{"compound": "TlAgSnBr6", "space_group": "P-31c", "method": "r2SCAN+rVV10", "formation energy [eV per atom]": -0.70}
{"compound": "Cs2NaMnBr6", "space_group": "P-3m1", "method": "r2SCAN+U+rVV10", "formation energy [eV per atom]": -1.58}
{"compound": "CsMgFe₂Cl₈", "space_group": "#2", "method": "r2SCAN+U+rVV10", "formation energy [eV per atom]": -1.54}
{"compound": "Ni₃Te₄Se₂", "space_group": "#12", "method": "r2SCAN meta-GGA", "formation energy [eV per atom]": -0.23}
{"compound": "Au₇Ga₅", "space_group": "#2", "method": "r2SCAN meta-GGA", "formation energy [eV per atom]": -0.11}
{"compound": "C₁₃H₁₆N₂O₄", "space_group": "#2", "method": "r2SCAN+rVV10", "formation energy [eV per atom]": -0.32}
{"compound": "Ir₂AlB₂", "space_group": "#139", "method": "r2SCAN meta-GGA", "formation energy [eV per atom]": -0.47}
{"compound": "Nd₂NCl₃", "space_group": "#60", "method": "r2SCAN meta-GGA", "formation energy [eV per atom]": -2.43}
{"compound": "C₂₈H₂₈CuN₂O₈", "space_group": "#2", "method": "r2SCAN+rVV10", "formation energy [eV per atom]": -0.27}
{"compound": "ScZrRuCu", "space_group": "#216", "method": "r2SCAN meta-GGA", "formation energy [eV per atom]": -0.44}
{"compound": "Cs₂Ag₂HfTe₄", "space_group": "#21", "method": "r2SCAN+rVV10", "formation energy [eV per atom]": -0.91}
{"compound": "CsTl₂InF₆", "space_group": "#166", "method": "r2SCAN meta-GGA", "formation energy [eV per atom]": -2.52}
{"compound": "Np₂Zr₂O₅Se₂", "space_group": "#139", "method": "r2SCAN meta-GGA", "formation energy [eV per atom]": -3.17}
{"compound": "VPt₁₂In₃", "space_group": "#123", "method": "r2SCAN meta-GGA", "formation energy [eV per atom]": -0.47}
{"compound": "Y₄SnSb₂", "space_group": "#122", "method": "r2SCAN+rVV10", "formation energy [eV per atom]": -1.11}
{"compound": "CeBr2Cl6", "space_group": "C2/c", "method": "r2SCAN+rVV10", "formation energy [eV per atom]": -1.27}
{"compound": "Mg₂AlSi₂", "space_group": "#2", "method": "r2SCAN meta-GGA", "formation energy [eV per atom]": 0.00}
{"compound": "V₁₀Ga₆N", "space_group": "#162", "method": "r2SCAN meta-GGA", "formation energy [eV per atom]": -0.44}
{"compound": "C₁₃H₁₆ClN₅O₃PtS", "space_group": "#2", "method": "r2SCAN+rVV10", "formation energy [eV per atom]": -0.15}
{"compound": "NaHoP₄O₁₂", "space_group": "#14", "method": "r2SCAN meta-GGA", "formation energy [eV per atom]": -2.66}
{"compound": "La2Rh3AuGa4", "space_group": "P-4m2", "method": "r2SCAN meta-GGA", "formation energy [eV per atom]": -0.81}
{"compound": "La2H2I3Cl", "space_group": "P3m1", "method": "r2SCAN+rVV10", "formation energy [eV per atom]": -1.68}
{"compound": "CaLa₂Cu₂", "space_group": "#127", "method": "r2SCAN meta-GGA", "formation energy [eV per atom]": -0.08}
{"compound": "Cs₂IrOCl₅", "space_group": "#63", "method": "r2SCAN+rVV10", "formation energy [eV per atom]": -1.48}